At the DFT (PBEsol) level, Re in P63/mmc (in tension along [10-10], other stresses relaxed) (remark: the same calculation in r2SCAN missed its lab check; in r2SCAN the structure is unstable, or nearly so, even before it's strained; earlier instabilities weren't tested) shows an ideal tensile strength (first maximum of the true stress) of 48.5 GPa.

According to RPBE, an ordered alloy with lithium at a site fraction x = 1/16 on the ruthenium sublattice of Ru (ruthenium metal) in P6₃/mmc, #194 (neutral Ru15Li cell of symmetry P-6m2, in tension along [0001], other stresses relaxed) (remark: not checked against measurements; earlier instabilities weren't tested; the pure host has one before its peak) has an ideal tensile strength (first maximum of the true stress) of 28.0 GPa, an engineering tensile strain at peak stress of 15 % and a relative change in theoretical tensile strength σ_th vs. the pure host of -29.6 %.

According to DFT (r2SCAN), Rh₂Si in Pnma, #62 (Co2Si-type structure, axes b < a < c, in tension along [010], other stresses relaxed) (remark: this method missed its lab check; in r2SCAN an instability sets in before the peak) has an ideal tensile strength (first maximum of the true stress) of 21.2 GPa and a normalised ideal strength σ_id/E of 0.096.

According to HSE06 on r2SCAN geometries, NaCl (table salt) in Fm3̄m, #225 (in tension along [100], other stresses relaxed) (remark: the same calculation in r2SCAN missed its lab check; in r2SCAN an instability sets in before the peak) has an ideal tensile strength estimated at the r2SCAN peak strain of 2.55 GPa.

At the RPBE level, an ordered alloy with Mn on 1 of 16 Cu sites in Cu in Fm-3m (neutral Cu15Mn cell of symmetry Im-3m, in tension along [110], other stresses relaxed) (remark: not checked against measurements; earlier instabilities weren't tested) shows an ideal tensile strength (first maximum of the true stress) of 4.19 GPa, an engineering tensile strain at peak stress of 7.5 % and a relative change in theoretical tensile strength σ_th vs. the pure host of -5.3 %.

According to DFT (r2SCAN), La₂O₃ (lanthanum(III) oxide) in P3̄m1, #164 (A-type structure, in tension along [2-1-10], other stresses relaxed) (remark: this method missed its lab check; in r2SCAN an instability sets in before the peak) has an ideal tensile strength (first maximum of the true stress) of 15.9 GPa and a normalised ideal strength σ_id/E of 0.183.

According to RPBE, SiO₂ (silicon dioxide) in P4₂/mnm, #136 (rutile-type structure, in tension along [100], other stresses relaxed) (remark: the same calculation in r2SCAN missed its lab check; in r2SCAN an instability sets in before the peak) has an ideal tensile strength (first maximum of the true stress) of 24.8 GPa.

At the RPBE level, AlN (aluminium nitride) in F4̄3m, #216 (in tension along [100], other stresses relaxed) (remark: the same calculation in r2SCAN missed its lab check; in r2SCAN an instability sets in before the peak) shows an ideal tensile strength (first maximum of the true stress) of 83.0 GPa.

At the RPBE level, V₂AlC (vanadium aluminium carbide) in P6₃/mmc, #194 (MAX-phase structure, in tension along [0001], other stresses relaxed) (remark: the same calculation in r2SCAN missed its lab check) shows an ideal tensile strength (first maximum of the true stress) of 29.8 GPa.

According to DFT (PBEsol), Co (cobalt metal) in P6₃/mmc, #194 (in tension along [2-1-13], other stresses relaxed) (remark: this method missed its lab check; in PBEsol an instability sets in before the peak) has an ideal tensile strength (first maximum of the true stress) of 20.1 GPa and a normalised ideal strength σ_id/E of 0.062.

At the RPBE level, an ordered alloy with Si on 1 of 16 W sites in W in Im-3m (neutral W15Si cell of symmetry Pm-3m, in tension along [100], other stresses relaxed) (remark: not checked against measurements; earlier instabilities weren't tested) shows an ideal tensile strength (first maximum of the true stress) of 22.5 GPa, an engineering tensile strain at peak stress of 13.6 % and a relative change in theoretical tensile strength σ_th vs. the pure host of -17.8 %.